At the vdW-DF3-opt2 level, a (100) thin film of cobalt nitride Co2N (thickness t ≈ 8 Å) shows a work function of 4.78 eV.
At the vdW-DF3-opt1 level, a (110) film of Ru4RhAl5 (about 9 Å thick ({310} on the underlying cubic axes)) shows a work function of 4.42 eV.
When TaSi2 (P6222) is measured, the work function is 4.71 eV (298 K). According to DFT-LDA, a C40 TaSi2(11-20) slab in P6422 (film thickness 7.9 Å) has a work function of 4.33 eV.
At the DFT (PBEsol) level, the (001) facet of yttrium copper phosphide YCu4P2 in P42/mnm (film thickness 9.4 Å) shows a work function of 4.14 eV.